DFT results

Q: What does rev-vdW-DF2 give for rhombohedral sodium lithium rhodium sulfide (NaLi2Rh3S6) [R-3]?
A: The shear modulus (Hill average) is 38.20 GPa, the Young's modulus (Hill average) is 97.71 GPa, the Poisson's ratio (Hill average) is 0.279, the longitudinal speed of sound in a polycrystal is 5.249 km/s, the transverse speed of sound in a polycrystal is 2.906 km/s and the elastic Debye temperature is 378.9 K.

Q: What does MACE-MPA-0 (machine-learned potential) give for tetragonal Ag3SiTe4 [I-42m]?
A: The shear modulus (Hill average) is 9.24 GPa, the Young's modulus (Hill average) is 25.39 GPa, the elastic constant C11 is 40.24 GPa, the elastic constant C12 is 29.30 GPa, the elastic constant C13 is 30.27 GPa and the elastic constant C33 is 41.82 GPa.

Q: What does MACE-MPA-0 (machine-learned potential) give for cubic Sc-Hf-Cu-Ga compound ScHfCuGa [F-43m]?
A: The shear modulus (Hill average) is 43.90 GPa, the Young's modulus (Hill average) is 114.1 GPa, the elastic constant C11 is 121.9 GPa, the elastic constant C12 is 81.05 GPa, the elastic constant C44 is 72.81 GPa and the Poisson's ratio (Hill average) is 0.299.

Task: estimate the SevenNet-l3i5 (machine-learned potential) result for NaLiBa2Nb4O12 [I4/mmm].
Answer: shear modulus (Hill average) 82.14 GPa, Young's modulus (Hill average) 199.7 GPa, highest zone-centre vibration of the computed cell 671.7 cm⁻¹, Poisson's ratio (Hill average) 0.216, longitudinal speed of sound in a polycrystal 6.532 km/s and transverse speed of sound in a polycrystal 3.933 km/s

Task: estimate the MACE-MPA-0+D3(BJ) (machine-learned potential) result for orthorhombic zinc aluminum gallium selenide (ZnAlGaSe4) [Imma].
Answer: shear modulus (Hill average) 30.58 GPa, Young's modulus (Hill average) 81.24 GPa, highest zone-centre vibration of the computed cell 344.9 cm⁻¹, energy of mixing from ZnGa2Se4 and ZnAl2Se4 in the Fd-3m structure -1.548 meV/atom, Poisson's ratio (Hill average) 0.328 and longitudinal speed of sound in a polycrystal 4.733 km/s

Task: estimate the MACE-MPA-0+D3(BJ) (machine-learned potential) result for monoclinic ordered Hf0.5Zr0.5S1.5Se0.5 [C2/m].
Answer: shear modulus (Hill average) 25.07 GPa, Young's modulus (Hill average) 63.46 GPa and Poisson's ratio (Hill average) 0.266

Q: What does rVV10 give for orthorhombic ordered SnTe0.25S1.75 [Fmm2]?
A: The shear modulus (Hill average) is 12.73 GPa, the Young's modulus (Hill average) is 33.48 GPa, the highest zone-centre vibration of the computed cell is 343.3 cm⁻¹, the energy of mixing from SnS2 and SnTe2 in the P42/nmc structure is 9.672 meV/atom and the Poisson's ratio (Hill average) is 0.315.

Q: What does DFT-r2SCAN give for cubic cadmium tin telluride (CdSn3Te4) [Pm-3m]?
A: The shear modulus (Hill average) is 27.62 GPa, the Young's modulus (Hill average) is 69.22 GPa, the energy of mixing from SnTe and CdTe in the Fm-3m structure is -3.857 meV/atom, the Poisson's ratio (Hill average) is 0.253, the longitudinal speed of sound in a polycrystal is 3.575 km/s and the transverse speed of sound in a polycrystal is 2.055 km/s.

Task: estimate the SevenNet-0 (machine-learned potential) result for cubic Zr-Fe-Zn compound ZrFe2Zn20 [Fd-3m].
Answer: shear modulus (Hill average) 26.02 GPa, Young's modulus (Hill average) 71.78 GPa, elastic constant C11 126.5 GPa, elastic constant C12 85.42 GPa, elastic constant C44 30.49 GPa and Poisson's ratio (Hill average) 0.379

Task: estimate the PET-OMat-S (machine-learned potential) result for tetragonal Fe-Co-Ga compound FeCo3Ga2 [P4/mmm].
Answer: shear modulus (Hill average) 71.50 GPa, Young's modulus (Hill average) 188.7 GPa, elastic constant C11 229.3 GPa, elastic constant C12 147.7 GPa, elastic constant C13 148.8 GPa and elastic constant C33 216.9 GPa

Q: What does SevenNet-0+D3(BJ) (machine-learned potential) give for monoclinic ordered HfS0.25Se0.25Te1.5 [Pm]?
A: The shear modulus (Hill average) is 14.83 GPa, the Young's modulus (Hill average) is 39.73 GPa and the Poisson's ratio (Hill average) is 0.340.

Task: estimate the PET-OMat-S (machine-learned potential) result for monoclinic Fe-Pd-Ni compound FePd8Ni2 [C2/m].
Answer: shear modulus (Hill average) 56.42 GPa, Young's modulus (Hill average) 148.9 GPa, highest zone-centre vibration of the computed cell 211.1 cm⁻¹, Poisson's ratio (Hill average) 0.320, longitudinal speed of sound in a polycrystal 4.436 km/s and transverse speed of sound in a polycrystal 2.284 km/s

Task: estimate the MACE-MPA-0 (machine-learned potential) result for rhombohedral La-Ir-Rh compound La3Ir7Rh2 [R-3m].
Answer: shear modulus (Hill average) 54.82 GPa, Young's modulus (Hill average) 149.3 GPa, Poisson's ratio (Hill average) 0.362, longitudinal speed of sound in a polycrystal 4.176 km/s, transverse speed of sound in a polycrystal 1.943 km/s and elastic Debye temperature 245.2 K

Task: estimate the PET-OMat-S (machine-learned potential) result for cubic Nb-Mn-Ir-Al compound NbMnIrAl [F-43m].
Answer: shear modulus (Hill average) 106.7 GPa, Young's modulus (Hill average) 276.4 GPa, elastic constant C11 372.4 GPa, elastic constant C12 152.2 GPa, elastic constant C44 104.4 GPa and Poisson's ratio (Hill average) 0.296

Q: What does MACE-MPA-0 (machine-learned potential) give for Sr2IrIn2 [C2/m]?
A: The shear modulus (Hill average) is 15.13 GPa, the Young's modulus (Hill average) is 40.01 GPa, the highest zone-centre vibration of the computed cell is 143.1 cm⁻¹, the Poisson's ratio (Hill average) is 0.322, the longitudinal speed of sound in a polycrystal is 2.929 km/s and the transverse speed of sound in a polycrystal is 1.499 km/s.

Q: What does PET-OMat-S (machine-learned potential) give for tetragonal Y-Ag-Zn compound Y4Ag3Zn [P4/mmm]?
A: The shear modulus (Hill average) is 29.14 GPa, the Young's modulus (Hill average) is 75.68 GPa, the elastic constant C11 is 94.30 GPa, the elastic constant C12 is 48.85 GPa, the elastic constant C13 is 45.96 GPa and the elastic constant C33 is 93.41 GPa.

Task: estimate the PET-OMAD-S (machine-learned potential) result for Hg2Al5In3Sb8Te2 [Pm].
Answer: shear modulus (Hill average) 21.40 GPa, Young's modulus (Hill average) 55.39 GPa, highest zone-centre vibration of the computed cell 306.9 cm⁻¹, energy of mixing from HgIn4Sb4Te and HgAl4Sb4Te in the R3m structure 5.414 meV/atom, Poisson's ratio (Hill average) 0.294 and longitudinal speed of sound in a polycrystal 3.642 km/s

Q: What does rVV10 give for monoclinic ordered Al0.5Ga0.5GeSe [P2/m]?
A: The shear modulus (Hill average) is 20.24 GPa, the Young's modulus (Hill average) is 51.12 GPa, the highest zone-centre vibration of the computed cell is 363.9 cm⁻¹, the energy of mixing from GaGeSe and AlGeSe in the R-3m structure is -3.727 meV/atom and the Poisson's ratio (Hill average) is 0.263.

Q: What does PET-OMat-S (machine-learned potential) give for tetragonal barium yttrium cobalt phosphide (BaYCo4P4) [P4/mmm]?
A: The shear modulus (Hill average) is 57.70 GPa, the Young's modulus (Hill average) is 144.6 GPa, the elastic constant C11 is 198.9 GPa, the elastic constant C12 is 33.83 GPa, the elastic constant C13 is 69.26 GPa and the elastic constant C33 is 139.7 GPa.

Task: estimate the MACE-MPA-0 (machine-learned potential) result for tetragonal zirconium cobalt nickel antimonide (Zr2CoNiSb2) [I-42d].
Answer: shear modulus (Hill average) 89.91 GPa, Young's modulus (Hill average) 228.5 GPa, elastic constant C11 301.6 GPa, elastic constant C12 97.08 GPa, elastic constant C13 98.29 GPa and elastic constant C33 304.7 GPa

Task: estimate the SevenNet-0+D3(BJ) (machine-learned potential) result for monoclinic strontium silver zirconium selenide (Sr2Ag2ZrSe5) [C2/m].
Answer: shear modulus (Hill average) 18.19 GPa, Young's modulus (Hill average) 48.96 GPa, highest zone-centre vibration of the computed cell 191.0 cm⁻¹, Poisson's ratio (Hill average) 0.346, longitudinal speed of sound in a polycrystal 3.616 km/s and transverse speed of sound in a polycrystal 1.756 km/s

Task: estimate the PET-OMat-S (machine-learned potential) result for trigonal Nb-Mo-Cu-Al compound NbMo3Cu2Al6 [P3m1].
Answer: shear modulus (Hill average) 89.15 GPa, Young's modulus (Hill average) 223.4 GPa, highest zone-centre vibration of the computed cell 550.4 cm⁻¹, energy of mixing from Nb2CuAl3 and Mo2CuAl3 in the P63/mmc structure 1.514 meV/atom, Poisson's ratio (Hill average) 0.253 and longitudinal speed of sound in a polycrystal 6.503 km/s

Task: estimate the PET-OMat-S (machine-learned potential) result for hexagonal Y-Ir-Ag-In compound Y3Ir2AgIn3 [P-62m].
Answer: shear modulus (Hill average) 31.19 GPa, Young's modulus (Hill average) 83.83 GPa, elastic constant C11 132.5 GPa, elastic constant C12 66.51 GPa, elastic constant C13 79.23 GPa and elastic constant C33 97.50 GPa

Task: estimate the DFT-r2SCAN result for NaCl-type BaPo.
Answer: shear modulus (Hill average) 16.22 GPa, Young's modulus (Hill average) 40.71 GPa, elastic constant C11 66.36 GPa, elastic constant C12 8.33 GPa, elastic constant C44 10.76 GPa and Poisson's ratio (Hill average) 0.255

Q: What does PET-OMat-S (machine-learned potential) give for monoclinic ordered InAs0.25Sb0.75 [C2/m]?
A: The shear modulus (Hill average) is 12.30 GPa, the Young's modulus (Hill average) is 33.87 GPa, the Poisson's ratio (Hill average) is 0.377, the longitudinal speed of sound in a polycrystal is 3.031 km/s, the transverse speed of sound in a polycrystal is 1.347 km/s and the elastic Debye temperature is 149.8 K.

Q: What does Stillinger-Weber (force field) give for monoclinic Hg3Zn3S4Te2 [Cm]?
A: The shear modulus (Hill average) is 26.90 GPa, the Young's modulus (Hill average) is 71.82 GPa, the highest zone-centre vibration of the computed cell is 417.6 cm⁻¹, the Poisson's ratio (Hill average) is 0.335, the longitudinal speed of sound in a polycrystal is 4.088 km/s and the transverse speed of sound in a polycrystal is 2.036 km/s.

Q: What does PET-MAD-S 1.6 (machine-learned potential) give for trigonal CsSrSbBr6 [P312]?
A: The shear modulus (Hill average) is 3.21 GPa, the Young's modulus (Hill average) is 8.80 GPa, the elastic constant C11 is 20.04 GPa, the elastic constant C12 is 14.01 GPa, the elastic constant C13 is 9.35 GPa and the elastic constant C33 is 9.68 GPa.

Task: estimate the PET-MAD-S 1.6 (machine-learned potential) result for tetragonal Zr-Ti-Zn compound Zr2TiZn3 [P4/mmm].
Answer: shear modulus (Hill average) 27.48 GPa, Young's modulus (Hill average) 76.05 GPa, elastic constant C11 122.4 GPa, elastic constant C12 102.1 GPa, elastic constant C13 102.4 GPa and elastic constant C33 124.6 GPa

Q: What does MACE-MPA-0+D3(BJ) (machine-learned potential) give for monoclinic cadmium mercury sulfide (CdHg2S3) [Cc]?
A: The shear modulus (Hill average) is 12.83 GPa, the Young's modulus (Hill average) is 35.76 GPa, the highest zone-centre vibration of the computed cell is 280.4 cm⁻¹, the Poisson's ratio (Hill average) is 0.394, the longitudinal speed of sound in a polycrystal is 3.349 km/s and the transverse speed of sound in a polycrystal is 1.401 km/s.

Q: What does MACE-MPA-0 (machine-learned potential) give for orthorhombic Ca-Pd-Au compound Ca7Pd2Au2 [Imm2]?
A: The shear modulus (Hill average) is 14.07 GPa, the Young's modulus (Hill average) is 37.15 GPa, the Poisson's ratio (Hill average) is 0.320, the longitudinal speed of sound in a polycrystal is 3.353 km/s, the transverse speed of sound in a polycrystal is 1.725 km/s and the elastic Debye temperature is 188.7 K.

Task: estimate the SevenNet-l3i5 (machine-learned potential) result for monoclinic Zr4C2O [C2/m].
Answer: shear modulus (Hill average) 77.70 GPa, Young's modulus (Hill average) 203.3 GPa, Poisson's ratio (Hill average) 0.308, longitudinal speed of sound in a polycrystal 6.504 km/s, transverse speed of sound in a polycrystal 3.424 km/s and elastic Debye temperature 467.5 K

Task: estimate the DFT (LDA) result for rhombohedral GeSb3 [R-3m] (remark: doubtful).
Answer: shear modulus (Hill average) 8.75 GPa, Young's modulus (Hill average) 24.57 GPa, energy of mixing from Sb and Ge in the R-3m structure 24.74 meV/atom and Poisson's ratio (Hill average) 0.405